Simulation summary

- LaRh₃Ga₂ (P6/mmm, no. 191), Hg substituting for Ga (Hg_Ga), 16.7% Hg doping: WC density of states within about 0.4 eV of the Fermi energy 0.532 states/eV per atom
- Ir5Sn7 (I4mm): HSE12 density of states within about 0.4 eV of the Fermi energy 0.257 states/eV per atom
- VNi₃Se₄ (P-43m, no. 215), Ta substituting for vanadium (Ta_V), substituted fraction x = 1/4: r2SCAN-L density of states within about 0.4 eV of the Fermi energy 0.874 states/eV per atom
- TaMo₃Se₇Te (P1, no. 1), As substituting for Se (As_Se) (site 1 of 7), substituted fraction x = 1/14: GAM density of states within about 0.4 eV of the Fermi energy 0.476 states/eV per atom
- LaZn2Al2 (I4/mmm), neutral La interstitial, 25-atom cell: r2SCAN density of states within about 0.4 eV of the Fermi energy 0.348 states/eV per atom
- Fe3Al (Fm-3m), Ag substituting for Al, 25% Ag: r2SCAN density of states within about 0.4 eV of the Fermi energy 0.717 states/eV per atom, spin polarization near EF -57.78 %, M_tot per cell 31.46 μB, max. atomic spin moment ms 2.809 μB
- La₂Ir₄Sn₃Sb (C222, no. 21), Gd substituting for La (Gd_La), substituted fraction x = 1/6: BEEF-vdW density of states within about 0.4 eV of the Fermi energy 0.624 states/eV per atom, spin polarization near EF -18.87 %, M_tot per cell 7.016 μB, max. atomic spin moment ms 6.724 μB
- Cu₂ZnGeS₂Te₂ (Fmm2, no. 42), Si substituting for Ge (Si_Ge), substituted fraction x = 1/4: BEEF-vdW density of states within about 0.4 eV of the Fermi energy 0.136 states/eV per atom
- WSnS₄ (Cm, no. 8), Nb substituting for W (Nb_W), substituted fraction x = 1/6: r2SCAN density of states within about 0.4 eV of the Fermi energy 0.305 states/eV per atom
- AuCu3-type ScGa₃, Zn substituting for Ga (Zn_Ga), substituted fraction x = 1/24: PBEsol density of states within about 0.4 eV of the Fermi energy 0.339 states/eV per atom
- Mg2AuIn (P4/mmm), Cu substituting for Mg, 1 in 16: r2SCAN density of states within about 0.4 eV of the Fermi energy 0.318 states/eV per atom
- Sr6AgIn (C2/m): PBEsol density of states within about 0.4 eV of the Fermi energy 0.972 states/eV per atom
- CrFeCo₄ (P-1, no. 2): PBEsol (remark: doubtful) density of states within about 0.4 eV of the Fermi energy 1.301 states/eV per atom, spin polarization near EF 3.34 %, max. atomic spin moment ms 1.165 μB, E_mix (ref. CrCo₂ and FeCo₂, both Cmcm) -19.21 meV/atom
- Ti2CN (P-1), O substituting for C (site 1 of 2), 1 in 6: r2SCAN+D3(BJ) density of states within about 0.4 eV of the Fermi energy 0.348 states/eV per atom
- niobium monoxide (NbO) (Pm-3m, no. 221), Ce substituting for Nb (Ce_Nb), substituted fraction x = 1/12: PBEsol+U density of states within about 0.4 eV of the Fermi energy 0.440 states/eV per atom
- hexagonal ditantalum nitride (P-31m, no. 162), Cl substituting for N (Cl_N) (site 2 of 2), substituted fraction x = 1/9: r2SCAN density of states within about 0.4 eV of the Fermi energy 0.439 states/eV per atom
- Hf₄RuRh₃ (I4/mmm, no. 139), Ta substituting for Hf (Ta_Hf), substituted fraction x = 1/16: LDA density of states within about 0.4 eV of the Fermi energy 0.818 states/eV per atom
- Ba2EuSbO6 (Fm-3m): PBEsol density of states within about 0.4 eV of the Fermi energy 0.644 states/eV per atom, spin polarization near EF 100 %, max. atomic spin moment ms 5.986 μB
- SnGe4Si (P1), As substituting for Sn (next to 2 Ge and 2 Si), 1 in 4: HSE06 density of states within about 0.4 eV of the Fermi energy 0.142 states/eV per atom
- D022 NbAl3 (I4/mmm), Sn substituting for Al (site 2 of 2), 1 in 27: PBEsol density of states within about 0.4 eV of the Fermi energy 0.183 states/eV per atom
- MgLa₁₂In₃ (P4/mmm, no. 123): r2SCAN+SOC density of states within about 0.4 eV of the Fermi energy 1.240 states/eV per atom
- Hf₂Ta₂WC₅ (R-3m, no. 166): r2SCAN density of states within about 0.4 eV of the Fermi energy 0.266 states/eV per atom
- CsCl-type LaTl (Pm-3m, no. 221), neutral interstitial B (Bᵢ), calculated in a cell of 32 atoms: vdW-DF3-opt2 density of states within about 0.4 eV of the Fermi energy 0.877 states/eV per atom
- TaNbNi8Al2 (P-4m2): HSE06 density of states within about 0.4 eV of the Fermi energy 0.595 states/eV per atom, E_mix (ref. NbNi₄Al and TaNi₄Al, both F-43m) -0.595 meV/atom
- Sc₄CoPd₂Zn (R-3m, no. 166), neutral Sc vacancy (V_Sc) (next to 3 Co, 4 Pd, 6 Sc and 1 Zn), calculated in a cell of 32 atoms: PBEsol density of states within about 0.4 eV of the Fermi energy 0.647 states/eV per atom
- Mg₄NiAu₂ (R-3m, no. 166): HSE06 density of states within about 0.4 eV of the Fermi energy 0.297 states/eV per atom
- Zr3TeSe5 (Cm): LDA density of states within about 0.4 eV of the Fermi energy 0.203 states/eV per atom
- rock-salt ScSe (Fm-3m), B substituting for Se, 1 in 16: LDA density of states within about 0.4 eV of the Fermi energy 0.609 states/eV per atom
- SrZnF₅ (C2/c, no. 15), La substituting for Sr (La_Sr), substituted fraction x = 1/4: r2SCAN (remark: doubtful: the average over energy may be far from the value at the Fermi level itself, and can even change the other way) density of states within about 0.4 eV of the Fermi energy 0.489 states/eV per atom
- niobium gallium carbide (Nb₂GaC) (R-3m, no. 166), neutral Nb vacancy (V_Nb), calculated in a cell of 28 atoms: rMS-RPBEl density of states within about 0.4 eV of the Fermi energy 0.412 states/eV per atom
- Sb₄AsTe₇ (P-3m1, no. 164), Cl substituting for Te (Cl_Te) (site 4 of 4), 3.57% Cl doping: rVV10 density of states within about 0.4 eV of the Fermi energy 0.409 states/eV per atom
- Cu₂CdGeSe₂Te₂ (Fmm2, no. 42): OFR2 density of states within about 0.4 eV of the Fermi energy 0.136 states/eV per atom